{"formula": "surface-fluorinated monoclinic HfO₂(1̄11) (F areal density 18.3 nm⁻²)", "case": "one impact of a neutral 25 eV Kr atom, normal incidence, aimed 0.1 Å from the highest Hf atom, on a line passing 0.54 Å from an F 1.8 Å above the top and 0.10 Å from an Hf at the top, slab at 0 K, depths below the host's highest atom, negative above it", "xc": "r2SCAN molecular dynamics", "remark": "one trajectory, not a mean", "projectile depth at 91.4 fs [Å]": -1.80, "projectile depth at 125.5 fs [Å]": -2.32, "projectile depth at 156.8 fs [Å]": -2.93, "projectile depth at 210.2 fs [Å]": -4.07, "projectile depth at 237.2 fs [Å]": -4.64}
{"formula": "rutile SnO2", "sg": "P42/mnm", "case": "Zn on Sn's site next to interstitial H, charge 0, spin 1/2, about C1 symmetry, nucleus: Sn with 6 O at 2.01 to 2.07 Å, 4.72 Å from the atom with the most spin", "xc": "hybrid DFT (HSE06)", "remark": "the isotropic part lacks core polarization", "principal ¹¹⁹Sn hyperfine coupling constant of smallest magnitude [MHz]": 12.8, "intermediate-magnitude principal component of the tin-119 hyperfine interaction [MHz]": 12.8, "tin-119 hyperfine tensor eigenvalue with the largest absolute value [MHz]": 13.8}
{"formula": "interface diffusion of Mo along the Rh(111)‖3C-SiC(111) coincidence interface (Si-terminated 3C-SiC)", "case": "4:3 coincidence cell, rotation angle 30°, SiC strained by 0.7% and 0.7%", "xc": "DFT-PBEsol", "remark": "the same calculation in r2SCAN missed its lab check; an idealized interface", "diffusion barrier of the Mo_RhV_Rh pair along [1̄01] [eV]": 2.29, "diffusion barrier of the Mo_RhV_Rh pair along [12̄1] [eV]": 2.29}
{"formula": "amorphous In-Ga-Zn-O (In:Ga:Zn = 1:2:1)", "case": "O atom (neighbours Ga at 1.85 Å (which has 5 O), Zn at 1.93 Å (5 O), In at 2.06 Å (6 O)), defect-free, melt-quenched sample 8, broadened by 1 eV, energy scale aligned to the experimental peak of ZnO", "xc": "LAK with a full core hole on r2SCAN geometries", "remark": "such values missed their lab check; a learned potential made the glass", "oxygen K-edge photoabsorption onset (defined by σ reaching 0.25 Mb) [eV]": 532.26, "O K-edge XAS intensity-weighted average energy (IWAE, 528–548 eV) [eV]": 538.45, "O K-edge XAS peak position (1st of 2 peaks) [eV]": 534.3, "E_peak (O K-edge XAS, 2nd of 2 peaks) [eV]": 545.8}
{"formula": "amorphous Ta2O5 with 4.7 OH per nm²", "case": "Al atom (in AlCl2; bonded to 2 Cl, and to 3 O of the surface) of the adsorbed product of the step O-H* + AlCl3 → O-AlCl2* + HCl, coverage 0.79 per nm²", "xc": "HSE06 ΔSCF on r2SCAN+rVV10 geometries", "remark": "its lab check passed, but had no case like this; one small patch, and a learned potential made the glass; the surface is metastable, as it has a lower form; its calibration, in a metal, may not carry over; the product may have lower forms", "Al 2p3/2 binding energy (referenced to the vacuum level of the adsorbate-free surface, calibrated to one measured line) [eV]": 79.20}
{"formula": "loss of H⁺ from [Mg(C₂H₄NO₂)(H₂O)₄]⁺ to give [Mg(C₂H₄NO₂)(OH)(H₂O)₃] in water", "case": "ligand, in any protonation state: glycinate", "xc": "r2SCAN-D4/SMD//B3LYP-D4 with no outer waters and a literature proton hydration energy", "remark": "the same calculation in ωB97M-V/SMD missed its lab check; the method's mean absolute error on like measurements is 4.0 log units", "dissociation constant (pKa, 25 °C)": 14.2}
{"formula": "Al,Gd-codoped polar orthorhombic (Pca2_1) Hf₀.₅Zr₀.₅O₂ with Al on 3.12% and Gd on 3.12% of the cation sites and compensating vacancies on 1.56% of the O sites", "case": "at zero stress, one Hf₁₅Zr₁₅AlGdO₆₃ SQS realization, spatially uniform switching, roles of polar and spacer layers exchanged", "xc": "r2SCAN+rVV10", "remark": "the band's highest image may be no saddle; another path to the same state is lower; 4f levels left out", "transition-state cell volume normalized per cation site [Å^3]": 36.38, "computed band gap Eg (at the transition state) [eV]": 4.24}
{"formula": "Pb at the Cu(111)/TiN(111) coincidence interface with N-terminated TiN", "case": "one solute atom per 0.66 nm², with TiN strained -2.4% and -2.4% to fit a 4:3 surface-cell match at 30° rotation", "xc": "DFT (r2SCAN)", "remark": "not checked against measurements; an idealized interface, with no sites tried inside the TiN", "solute segregation energy to the lowest-energy site from a substitutional site in bulk Cu (negative if bound) [eV]": 0.12}
{"formula": "ZrSiO₄", "sg": "I4₁/amd", "case": "Al_Si-Va_O, lowest-energy configuration for each charge state", "xc": "hybrid DFT (HSE06)", "remark": "not checked against measurements", "(2+/+) thermodynamic transition level above the valence band edge [eV]": 0.60, "pressure coefficient of the (+2/+1) charge transition level with respect to the valence band edge [meV/GPa]": -14, "∂(E_CBM − ε(+2/+1))/∂P [meV/GPa]": 41}
{"formula": "aqueous Si–Ge hydrolysis (cluster: Si(GeH₃)₃-GeH₃, model for: SiGe, reagent: H2O, assisting species: NH₃)", "case": "3 additional explicit water molecules, 1 M etchant, associative mechanism", "xc": "ωB97M-V/SMD//B3LYP-D4", "remark": "this method missed its lab check", "relative electronic energy of the product complex (separated reactants set to zero) [kJ mol⁻¹]": -61.7}
{"formula": "amorphous Al₂O₃ (7.2 F nm⁻²)", "case": "ligand transfer F* + GaCl3 → Cl* + GaFCl2, which hands Cl to a top Al atom (originally bonded to 2 O and 2 F), simulation cell with a 1.11 nm² cross-section parallel to the surface", "xc": "r2SCAN+rVV10", "remark": "this method missed its lab check on barriers; a higher saddle may lie on the way; a lower path may exist; one patch of a glass that a learned potential made; the surface is metastable, as it has a lower form", "intrinsic barrier from the adsorbed state [eV]": 1.06, "TS energy relative to separated reactants [eV]": -0.50, "reverse barrier from the adsorbed products [eV]": 0.01, "overall activation energy with desorption included, taken as the largest climb from any state to a later one [eV]": 2.14}
{"formula": "Ta₅N₆", "sg": "P6₃/mcm", "case": "interstitial O diffusion, along the [001] axis of maximum diffusivity", "xc": "PBEsol + harmonic transition-state theory on rescaled r2SCAN geometries and vibrations", "remark": "not checked against measurements; the real crystal is probably full of vacancies, unlike this ideal one; a lower path may have been missed; most of the impurity would be trapped at vacancies, so a measured diffusivity would be lower", "log10 diffusivity (m²/s, T = 100 °C)": -30.1, "log10 diffusivity (m²/s, T = 400 °C)": -19.3, "log10 diffusivity (m²/s, T = 800 °C)": -14.3, "diffusion Ea (local Arrhenius slope, 400 °C) [eV]": 1.79, "common logarithm of the diffusion frequency factor D₀ in m²/s at 400 °C": -5.9}
{"formula": "Al₂O₃/In₀.₅Ga₀.₅As(110)", "case": "added F atom (bonded to 1 Al at 1.83 Å and 1 Ga at 2.02 Å with an angle of 147°; 0.3 Å into the amorphous Al2O3 from the interface) at a Ga dangling bond (backed by three As) with added F (charge 0; 0.6 Å into the In0.5Ga0.5As from the interface) in a stack", "xc": "hybrid DFT (HSE06)", "remark": "one small model of the interface; the alloy is an ordered stand-in", "fluorine partial atomic charge (IAO scheme, ground state) [e]": -0.51}
{"formula": "amorphous In2O3", "case": "O atom (bonded to 4 In at 2.10 to 2.28 Å), defect-free, quenched sample 6", "xc": "HSE06 on r2SCAN geometries", "remark": "such values missed their lab check; a learned potential made the glass", "¹⁷O QCC (C_Q) [MHz]": -2.59}
{"formula": "non-crystalline SiOCN with 11 atom % H (represented by Si₄₀O₄₀N₁₈C₁₀H₁₄)", "case": "reaction Si-C + HCl → Si-Cl + H-C of one molecule with one Si-C bond, at one 1.98 Å bond picked for a low product, with the attacked Si bonded to 2 O, 1 N and 1 C, and the leaving C to 2 H and 2 Si at angles of 97°, 109° and 140° to the bond", "xc": "transition-state theory on r2SCAN+rVV10", "remark": "not checked against measurements; the glass is a bond-switching model; other bonds change too; no tunnelling or back reaction", "log10 of the frequency factor in s⁻¹ at 25 °C, zero-point term included": 12.9, "log10(k/s⁻¹) at 400 °C, with the molecule already next to the bond": -1.5, "base-10 logarithm of the per-bond reaction rate in s⁻¹ under equilibrium with the gas phase (p = 1 bar, T = 400 °C)": -4.0, "log10 of the frequency factor in s⁻¹ at 400 °C, zero-point term included": 12.2, "log10(k/s⁻¹) at 900 °C, with the molecule already next to the bond": 4.1, "base-10 logarithm of the per-bond reaction rate in s⁻¹ under equilibrium with the gas phase (p = 1 bar, T = 900 °C)": 0.2}
{"formula": "the reaction SiH3N(CH3)2* → SiH2N(CH3)2* + H* on Si-terminated NbSi2(10-12) precovered with 13.7 Si per nm²", "case": "1.53 nm² cell", "xc": "r2SCAN+rVV10//rev-vdW-DF2", "remark": "the same calculation in rev-vdW-DF2 missed its lab check on clean surfaces' barriers; the layer has a lower arrangement that the search missed; the barrier may be too high, as the path starts above the reactants' lowest state", "transition-state energy referenced to the vapour-phase reactant [eV]": -0.10}